Q: What does r2SCAN give for SrO2 (C2/c) (at 300 K)?
A: The a-axis κph within one 100 nm crystallite is 4.1 W m-1 K-1, the κL along b in a single 100 nm grain is 4.3 W m-1 K-1 and the intragrain lattice thermal conductivity along c for a grain size of 100 nm is 4.0 W m-1 K-1.

Task: estimate the r2SCAN result for KO₄SrV (P2₁2₁2₁, #19) (at T = 600 K).
Answer: a-axis κph within one 100 nm crystallite 0.97 W m-1 K-1, κL along b in a single 100 nm grain 1.0 W m-1 K-1 and intragrain lattice thermal conductivity along c for a grain size of 100 nm 0.92 W m-1 K-1

Q: What does r2SCAN give for As₃PSi₂Zn₂ (C2, #5) (at T = 300 K)?
A: The a-axis κph within one 100 nm crystallite is 6.0 W m-1 K-1, the κL along b in a single 100 nm grain is 6.9 W m-1 K-1 and the intragrain lattice thermal conductivity along c for a grain size of 100 nm is 6.7 W m-1 K-1.

Task: estimate the r²SCAN+rVV10 result for CdCsGdSe₃ (Cmcm, #63) (at T = 300 K).
Answer: a-axis κph within one 100 nm crystallite 1.6 W m-1 K-1, κL along b in a single 100 nm grain 0.48 W m-1 K-1 and intragrain lattice thermal conductivity along c for a grain size of 100 nm 1.1 W m-1 K-1

Q: What does r2SCAN give for AuCrS₂ (R3̄m, #166) (at T = 600 K)?
A: The a-axis κph within one 100 nm crystallite is 6.4 W m-1 K-1, the κL along b in a single 100 nm grain is 6.4 W m-1 K-1 and the intragrain lattice thermal conductivity along c for a grain size of 100 nm is 5.9 W m-1 K-1.

Task: estimate the r2SCAN result for AlMnS₇Sm₃ (P6₃, #173) (at T = 600 K).
Answer: a-axis κph within one 100 nm crystallite 0.78 W m-1 K-1, κL along b in a single 100 nm grain 0.78 W m-1 K-1 and intragrain lattice thermal conductivity along c for a grain size of 100 nm 1.1 W m-1 K-1

Task: estimate the r²SCAN+rVV10 result for MnPS₃ (P3̄1m, #162) (at T = 600 K).
Answer: a-axis κph within one 100 nm crystallite 2.4 W m-1 K-1, κL along b in a single 100 nm grain 2.4 W m-1 K-1 and intragrain lattice thermal conductivity along c for a grain size of 100 nm 0.57 W m-1 K-1

Q: What does r²SCAN+rVV10 give for Cu₂MoS₄ (P4̄2m, #111) (at T = 300 K)?
A: The a-axis κph within one 100 nm crystallite is 6.8 W m-1 K-1, the κL along b in a single 100 nm grain is 6.8 W m-1 K-1 and the intragrain lattice thermal conductivity along c for a grain size of 100 nm is 0.98 W m-1 K-1.